Calculated properties

Task: estimate the r²SCAN result for Ge3SnS2Te2 (P4/mmm, No. 123).
Answer: ΔHf 0.01 eV/atom